Al$_4$CuMn$_4$Ge (space group P4/m) / r2SCAN / shear modulus G 73 GPa / E 176 GPa
CoMo (space group P4/mmm) / r2SCAN / shear modulus G 119 GPa / E 304 GPa
CuYO$_3$ (space group Pnma) / r2SCAN / shear modulus G 67 GPa / E 172 GPa
PtZr$_4$Si$_4$ (space group P2$_1$/c) / r2SCAN / shear modulus G 69 GPa / E 179 GPa
Ga$_2$Te$_3$ (space group Imm2) / r2SCAN / shear modulus G 17 GPa / E 42 GPa
SmCr₂Si₂ (space group P4/mmm) / r2SCAN / shear modulus G 87 GPa / E 204 GPa
Mn$_4$Li$_6$TeF$_{12}$ (space group I$\bar{4}$3m) / r2SCAN+U / shear modulus G 11 GPa / E 31 GPa
Sr4HfTiO8 (space group P4/mbm) / r2SCAN / shear modulus G 72 GPa / E 182 GPa
V$_4$KO$_{10}$ (space group Pma2) / r2SCAN+U / shear modulus G 22 GPa / E 54 GPa
FeTl$_3$I$_5$ (space group Pma2) / r2SCAN+U+rVV10 / shear modulus G 9 GPa / E 23 GPa
Sn$_3$Te$_2$S$_{10}$ (space group C2/m) / r2SCAN+rVV10 / shear modulus G 18 GPa / E 47 GPa
ZrSc$_3$GeAs$_3$ (space group Pm$\bar{3}$m) / r2SCAN / shear modulus G 56 GPa / E 141 GPa